First-principles data

Y₄InSe₃ in I4/mmm; r2SCAN; cell length a 5.891 Å; c 11.79 Å
BaIr₈P₄ in P1̄, As substitutional on P (As_{P}), substitution level 1/8; r2SCAN; cell length a 3.967 Å; lattice parameter b 7.663 Å; c 7.612 Å; average bond length at the dopant site (5 nearest neighbors) 2.431 Å; relative variation of the volume per atom 0.999 %
eta2-AlCu in C2/m, Hg substituting for Al (next to 5 Al and 6 Cu), 1 in 15; r2SCAN; cell length a 12.05 Å; lattice parameter b 4.076 Å; c 6.909 Å; average bond length at the dopant site (11 nearest neighbors) 2.794 Å; relative variation of the volume per atom 1.479 %
SrPdBi₂O₆ in R3; r2SCAN; cell length a 5.916 Å; c 14.81 Å
La₈SiBi₅ in I4̄; r2SCAN; cell length a 9.762 Å; c 9.862 Å
Zr₁₂AgAl₃ in P4/mmm; r2SCAN; cell length a 4.380 Å; c 17.55 Å
Ta₂Fe₃Ni in R3̄m, Mo substitutional on Ta (Mo_{Ta}), substitution level 1/8; PBEsol; cell length a 4.685 Å; c 11.75 Å; average bond length at the dopant site (16 nearest neighbors) 2.787 Å; relative variation of the volume per atom -0.640 %
FeAg₃F₇ in Cm; r2SCAN; cell length a 7.984 Å; lattice parameter b 7.131 Å; c 6.216 Å
ε-FeSi in P213, P substituting for Si, 1 in 16; PBEsol; cell length a 4.420 Å; average bond length at the dopant site (13 nearest neighbors) 2.537 Å; relative variation of the volume per atom -0.190 %
Ba₂AgZn₃ in Fmmm; PBEsol; cell length a 8.868 Å; lattice parameter b 9.212 Å; c 15.93 Å
Zr₂RuPd in P4/mmm, Co substitutional on Ru (Co_{Ru}), substitution level 1/8; r2SCAN; cell length a 3.253 Å; c 6.777 Å; average bond length at the dopant site (8 nearest neighbors) 2.826 Å; relative variation of the volume per atom -0.073 %
2H-WSe₂ in P6₃/mmc, Sn substitutional on Se (Sn_{Se}), substitution level 1/16; r²SCAN+D3(BJ); cell length a 3.286 Å; c 13.41 Å; average bond length at the dopant site (3 nearest neighbors) 2.924 Å; relative variation of the volume per atom 1.828 %
Zr in Fm-3m; r2SCAN; cell length a 4.529 Å
Y₈As₃Te₄S in R3̄m; r2SCAN; cell length a 8.335 Å; c 21.16 Å
Sc2InAlC in P4/mmm, Cd substituting for In, 1 in 6; r2SCAN; cell length a 4.611 Å; c 3.996 Å; average bond length at the dopant site (12 nearest neighbors) 3.114 Å; relative variation of the volume per atom -0.072 %
Y₂AlCo₃ in R3̄m; r2SCAN; cell length a 5.321 Å; c 11.55 Å; crystal density 6.712 g/cm3; average nearest-neighbor distance ⟨dNN⟩ 2.579 Å; Co–neighbour distance averaged over the 12 closest atoms 2.783 Å